Calculations on the ordered AlP₀.₅As₀.₂₅Sb₀.₂₅ (112̄0) surface [R3m] (film thickness 8.0 Å) with PBE+D3(BJ) (remark: doubtful: it includes the strain energy of another functional's geometry) yield a surface energy of 0.86 J m-2.
With PBE+D4, we obtain for the (010) surface of sinoite (Si₂N₂O) (film thickness 11.0 Å) (remark: doubtful: it includes the strain energy of another functional's geometry) a surface energy of 2.27 J m-2.
With PW91, we obtain for the (101) surface of CuO [P42/mmc] (5.1 Å film) (remark: doubtful: it includes the strain energy of another functional's geometry) a surface energy of 0.51 J m-2.
Calculations on the ordered MgSn₀.₅Si₀.₅N₂ (100) surface [I4̄] (film thickness 11.8 Å) with LDA (remark: doubtful: it includes the strain energy of another functional's geometry) yield a surface energy of 3.10 J m-2.
Calculations on the B1 MgO (110) surface (film thickness 8.9 Å) with LDA (remark: doubtful: it includes the strain energy of another functional's geometry) yield a surface energy of 2.52 J m-2. Experimentally, MgO (Fm-3m) has a surface energy of 1.2 J/m² (298 K).
Calculations on the ordered KBr₀.₅I₀.₅ (110) surface [P4/mmm] (film thickness 14.8 Å) with GGA-PBE yield a surface energy of 0.12 J m-2.
Calculations on the Ga₃PAsSb (112̄0) surface [P3m1] (film thickness 4.1 Å) with optB88-vdW (remark: doubtful: it includes the strain energy of another functional's geometry) yield a surface energy of 0.54 J m-2.
Calculations on the NiAs-type CrSb (112̄0) surface (film thickness 8.0 Å) with GGA-PBE yield a surface energy of 1.00 J m-2.